Computed values

compound, space group, theory, result, lab value
CsRb3Ba4Fe2Nb6O24, #160, PBEsol+U, "electronic permittivity 6.26; lowest optical vibration at Γ 75 cm⁻¹; highest vibration at Γ, with the longitudinal shift 811 cm⁻¹; mean frequency of the polar vibrations 92 cm⁻¹", -
Lu2MgAu2Se5, #156, HSEsol, "electronic permittivity 5.52; lowest optical vibration at Γ 8 cm⁻¹; highest vibration at Γ, with the longitudinal shift 323 cm⁻¹", -
RbAu3Ga4S8, #55, r²SCANh, "electronic permittivity 4.90; lowest optical vibration at Γ -28 cm⁻¹; highest vibration at Γ, with the longitudinal shift 414 cm⁻¹", -
ordered Sc0.25Al0.75N, #31, r²SCAN, "electronic permittivity 4.81; lowest optical vibration at Γ 186 cm⁻¹; highest vibration at Γ, with the longitudinal shift 878 cm⁻¹; mean frequency of the polar vibrations 506 cm⁻¹", -
Li3Ba2NbN4, #15, HSE, "electronic permittivity 5.24; lowest optical vibration at Γ 38 cm⁻¹; highest vibration at Γ, with the longitudinal shift 836 cm⁻¹", -
NaGaTe2, Pmc21, r²SCAN, "electronic permittivity 5.81; lowest optical vibration at Γ 15 cm⁻¹; highest vibration at Γ, with the longitudinal shift 243 cm⁻¹; mean frequency of the polar vibrations 158 cm⁻¹", -
InPa3N6, #36, r²SCANh, "electronic permittivity 8.80; lowest optical vibration at Γ 65 cm⁻¹; highest vibration at Γ, with the longitudinal shift 714 cm⁻¹", -
barium monoxide, #194, r²SCAN, "electronic permittivity 3.44; lowest optical vibration at Γ 78 cm⁻¹; highest vibration at Γ, with the longitudinal shift 424 cm⁻¹; mean frequency of the polar vibrations 127 cm⁻¹", "BaO (rocksalt, Fm-3m): electronic permittivity 3.83"
TiV2O7, C2, r²SCAN+U, "electronic permittivity 5.92; lowest optical vibration -67 cm⁻¹; highest vibration at Γ, with the longitudinal shift 1073 cm⁻¹; largest principal refractive index 2.52; largest principal Born charge of Ti 9.45 e", -
LaCdGaTiO6, #7, r²SCANh, "electronic permittivity 4.91; lowest optical vibration at Γ 83 cm⁻¹; highest vibration at Γ, with the longitudinal shift 773 cm⁻¹", -
lithium peroxide, #174, r²SCAN, "electronic permittivity 2.75; lowest optical vibration 89 cm⁻¹; highest vibration at Γ, with the longitudinal shift 880 cm⁻¹; polar coupling factor 1/ε∞ − 1/ε0 0.255", -
SrCu2O3, Cmmm, "HSE06, on the structure from r²SCAN+U", electronic permittivity 4.60, -
Zr3TiSn4O12, #160, HSE, "electronic permittivity 5.27; lowest optical vibration at Γ 47 cm⁻¹; highest vibration at Γ, with the longitudinal shift 767 cm⁻¹", -
InAlTe3, #9, r²SCANh, "electronic permittivity 7.52; lowest optical vibration at Γ 36 cm⁻¹; highest vibration at Γ, with the longitudinal shift 350 cm⁻¹", -
Ba3Ti3O6(BO3)2, #157, r²SCANh, "electronic permittivity 4.10; lowest optical vibration at Γ 76 cm⁻¹; highest vibration at Γ, with the longitudinal shift 1394 cm⁻¹", -
Gd3W2P3N12, #230, "PBEsol+U, on the structure from r²SCAN", electronic permittivity 10.64, -
HfO(SeO3), #15, r²SCAN, electronic permittivity 3.56, -
LaHgGaTiO6, #7, r²SCANh, "electronic permittivity 5.35; lowest optical vibration at Γ 52 cm⁻¹; highest vibration at Γ, with the longitudinal shift 774 cm⁻¹", -
Gd3ScO6, #36, "HSE06, on the structure from r²SCAN", electronic permittivity 3.96, -
RaCdSiS4, Ama2, r²SCAN, electronic permittivity 4.48, -
magnesium tungsten oxide, #12, r²SCANh, "electronic permittivity 2.98; lowest optical vibration at Γ 34 cm⁻¹; highest vibration at Γ, with the longitudinal shift 1049 cm⁻¹", -
LiBa3Nb2O5(BO3)2F, #38, GGA-PBEsol, "electronic permittivity 4.10; lowest optical vibration at Γ 50 cm⁻¹; highest vibration at Γ, with the longitudinal shift 1399 cm⁻¹; static birefringence 5.43; lowest polar vibration 67 cm⁻¹", -
Al2Ti2SnSi2O13, #149, r²SCAN, "electronic permittivity 3.59; lowest optical vibration at Γ 118 cm⁻¹; highest vibration at Γ, with the longitudinal shift 1289 cm⁻¹", -
pyrochlore Y2Ti2O7, Fd-3m, r²SCAN, "electronic permittivity 5.38; lowest optical vibration at Γ 34 cm⁻¹; highest vibration at Γ, with the longitudinal shift 785 cm⁻¹; mean frequency of the polar vibrations 72 cm⁻¹; least principal static permittivity 216.4", -
TaV2O6, #1, "HSE06, on the structure from r²SCAN+U", electronic permittivity 5.08, -
CsCr3O8, #62, "HSE06, on the structure from r²SCAN+U", electronic permittivity 3.66, -
ZrTiTa4O8N4, #2, r²SCANh, "electronic permittivity 6.72; lowest optical vibration at Γ 96 cm⁻¹; highest vibration at Γ, with the longitudinal shift 855 cm⁻¹", -
CsSn2I5, #12, r²SCAN, electronic permittivity 7.30, -
In2Po2O7, #227, r²SCANh, "electronic permittivity 5.91; lowest optical vibration at Γ -112 cm⁻¹; highest vibration at Γ, with the longitudinal shift 622 cm⁻¹", -
Bi3Fe2GaO9, #9, "HSE06, on the structure from r²SCAN+U", electronic permittivity 5.94, -
Ti2V3O10, #31, "HSE06, on the structure from r²SCAN+U", electronic permittivity 6.71, -
Tl2CdTe2, Ibam, r²SCANh, "electronic permittivity 9.52; lowest optical vibration at Γ 23 cm⁻¹; highest vibration at Γ, with the longitudinal shift 151 cm⁻¹", -